Simulation summary

Formula & Symmetry & Method & Result \\
\hline
K3Y2CrSe6 & C2/m, no. 12 & r²SCAN+rVV10 & conduction-band effective mass along b 3.0 m₀; m_e* at 7° from a 3.1 m₀; electron effective mass in a direction tilted 7 degrees from the perpendicular to the ab plane 5.7 m₀ \\
C20H16ClNO & P-1, no. 2 & r²SCAN+rVV10 & electron effective mass along [100] 2.1 m₀; electron m* at 13° relative to [111] 12 m₀ \\
Rb4OBr2 & I4/mmm & r²SCAN+rVV10 & m_n* parallel to the (001) plane 0.40 m₀; electron effective mass along [001] 0.45 m₀ \\
LuSeAt & Pmmn, no. 59 & r²SCAN+rVV10 & electron effective mass along [100] 0.37 m₀; conduction-band effective mass along b 1.2 m₀; electron effective mass along [001] 2.5 m₀ \\
Ag2HgSiTe2Se2 & Fmm2, no. 42 & r²SCAN+rVV10 & conduction-band effective mass along b 0.072 m₀; electron effective mass along [100] 0.11 m₀; electron effective mass along [001] 0.14 m₀ \\
Cd2(OH)3Cl & Pnma & r²SCAN & electron effective mass along [001] 0.38 m₀; electron effective mass along [100] 0.39 m₀; conduction-band effective mass along b 0.39 m₀ \\
CaFeV(P2O7)2 & P1, no. 1 & r²SCAN+U & electron m* at 11° relative to [11−1] 40 m₀; electron m* at 30° relative to [1−11] 48 m₀ \\
AgSnO(PO4) & C2/c, no. 15 & r²SCAN & conduction-band effective mass along b 0.37 m₀; electron effective mass at 2° from the c axis 0.39 m₀; effective mass of conduction electrons along a direction inclined 2° to the reciprocal lattice vector a* 0.47 m₀ \\
CdInVCl6 & C2 & r²SCAN+U+rVV10 & electron m* at 8° relative to [101] 0.93 m₀; electron m* at 8° relative to [10−1] 4.7 m₀; conduction-band effective mass along b 5.5 m₀ \\
K2PuSnS4 & P2/m, no. 10 & r²SCAN+rVV10 & m_e* at 7° from a 4.8 m₀; conduction-band effective mass along b 11 m₀; electron effective mass in a direction tilted 7 degrees from the perpendicular to the ab plane 28 m₀ \\
TmNi2SbO6 & R3, no. 146 & r²SCAN+U & m_n* parallel to the (001) plane 0.40 m₀; electron effective mass along [001] 0.43 m₀ \\
K2ZrTeS2 & Cmcm & r²SCAN+rVV10 & electron effective mass along [001] 0.30 m₀; electron effective mass along [100] 1.9 m₀; conduction-band effective mass along b 4.8 m₀ \\
K4P4O8N4H4·4H2O & P2_1/c, no. 14 & r²SCAN & electron effective mass at 11° from the c axis 0.58 m₀; electron effective mass perpendicular to that direction 0.56 m₀ \\
BaInCrF6 & P3m1, no. 156 & r²SCAN+U & m_n* parallel to the (001) plane 5.4 m₀; electron effective mass along [001] 7.6 m₀ \\
La3BiO6 & R-3 & r²SCAN & m_n* parallel to the (001) plane 6.2 m₀; electron effective mass along [001] 1.7 m₀ \\
RbNa2InF6 & R3, no. 146 & r²SCAN & m_n* parallel to the (001) plane 0.63 m₀; electron effective mass along [001] 0.64 m₀ \\